Ag4SiGeTe6 (Cm) was studied in PBEsol, where its volume equals 29.9 Å³ per atom.
tetragonal Fe-Pt-Pd compound Fe2PtPd (P4/mmm, tetragonal) was studied in GAM, where its density of states within about 0.2 eV of the Fermi energy equals 0.670 states/eV per atom, its near-EF spin polarization equals -59.19 % and its highest spin magnetic moment among all atomic sites equals 3.129 Bohr magnetons.
Within r2SCAN, orthorhombic La-Pd-Cu compound La2Pd2Cu (Immm, orthorhombic) is found to have a cell parameter a of 4.591 Å, a lattice constant b of 5.669 Å and a lattice parameter c of 8.558 Å.
tetragonal Zr-Cd compound ZrCd (P4/nmm, tetragonal) was studied in r2SCAN, where its volume equals 21.8 Å³ per atom.
The (100) surface of HfSeTe (F-43m) (9.7 Å film) was studied in LDA, where its calculated band gap equals 0.00 eV.
Within PET-MAD-S 1.6 (machine-learned potential), orthorhombic Ta-Ti-Nb compound TaTi4Nb4 (Fmm2, orthorhombic) is found to have an ω_max(Γ) of the simulation cell of 219.1 cm^-1 and a ΔH_mix relative to Ta5Nb4 (Fmmm) and Ti5Nb4 (Fmmm) of 6.902 meV/atom.
Neutral S_{Te} (site 4 of 4) in monoclinic WMoS2Te2 (Pm, monoclinic) (supercell of 24 atoms) was studied in DD-PBE0, where its calculated maximum gap around the Fermi energy equals 0.941 eV and its calculated HOMO-LUMO energy gap ΔEHL equals 0.941 eV.
The (010) facet of monoclinic BeHg5Te6 (beryllium mercury telluride) (Cm, monoclinic) (20.2-Å-thick slab) was studied in SCAN, where its IP equals 4.99 eV.
Neutral V_{Ga} (site 1 of 3) in a sheet of InGa3Se4 (indium gallium selenide) (supercell of 32 atoms) was studied in HISS, where its IP equals 6.31 eV.
Within PBEsol, the (010) surface of MnFe3Co2 (Cmmm) (6.0 Å film) is found to have a WF of 4.95 eV.
Within HISS, Fe_{Rh} in cubic Sc-Hf-Rh-Zn compound ScHfRhZn (F-43m, cubic) (1 out of 8) is found to have a density of states within about 0.4 eV of the Fermi energy of 0.362 states/eV per atom.
Within SevenNet-l3i5 (machine-learned potential), the orthorhombic TaSi2C3 (110) surface (Cmc21, orthorhombic) (4.9-Å-thick slab) is found to have a surface energy per unit area of 2.16 J m⁻².
Within r2SCAN, neutral V_{Cu} in infinite-layer barium cuprate (supercell of 32 atoms) is found to have a density of states within about 0.4 eV of the Fermi energy of 0.393 states/eV per atom.
Within HSE06, a neutral Pt vacancy (site 3 of 3) in La4Pt3Zn (Pmm2) (32-atom cell) is found to have a density of states within about 0.4 eV of the Fermi energy of 0.693 states/eV per atom.
Within r²SCAN+D3(BJ), monoclinic Zr2SSe2Te (Cm, monoclinic) is found to have a cell parameter a of 14.37 Å, a lattice constant b of 3.801 Å, a lattice parameter c of 6.582 Å, a density of 5.189 g/cm3, a mean distance to the closest neighbouring atom of 2.658 Å and a lattice angle β of the conventional cell of 117.2 °.
Neutral V_{O} in orthorhombic BaSr2AlO (barium strontium aluminum oxide) (Pmmm, orthorhombic) (pure-element reservoirs, 30-atom supercell) was studied in SevenNet-l3i5 (machine-learned potential), where its formation energy E_f equals 5.68 eV.
Within PBEsol, the D019 Co3Pt (0001) surface (P63/mmc, hexagonal) (6.1-Å-thick slab) is found to have a calculated band gap of 0.00 eV.
LiAgSb2O4 (Pm) was studied in SOGGA, where its ε(0) equals 16.2.
Within PBEsol, monoclinic Ga3AlN3As (Pm, monoclinic) is found to have a formation energy per atom of -0.44 eV atom⁻¹.
Within PBEsol+D3(BJ), Sr2Sb2Te (I4/mmm) (remark: doubtful) is found to have a density of states within about 0.2 eV of the Fermi energy of 0.149 states/eV per atom.
Within r2SCAN, neutral V_{Be} in rhombohedral Cs4BeP2 (cesium beryllium phosphide) (R-3m, rhombohedral) (supercell of 28 atoms) is found to have a calculated maximum gap around the Fermi energy of 0.788 eV and a calculated HOMO-LUMO energy gap ΔEHL of 0.497 eV.
Within HSE06, monoclinic Al2NP (Cm, monoclinic) is found to have a calculated maximum gap around the Fermi energy of 0.923 eV and a calculated HOMO-LUMO energy gap ΔEHL of 0.923 eV.
tetragonal Ni-Au compound Ni8Au (I4/mmm, tetragonal) was studied in HSE06 (remark: doubtful: the cell isn't fully relaxed), where its density of states within about 0.4 eV of the Fermi energy equals 0.313 states/eV per atom, its near-EF spin polarization equals -35.62 % and its highest spin magnetic moment among all atomic sites equals 0.948 Bohr magnetons.
Within r²SCAN+rVV10, a sheet of C (P6/mmm) (2 layers) is found to have a mean distance to the closest neighbouring atom of 1.419 Å, a height difference Δz between the highest and lowest atoms of 3.601 Å and an average spacing between adjacent layers of 3.601 Å.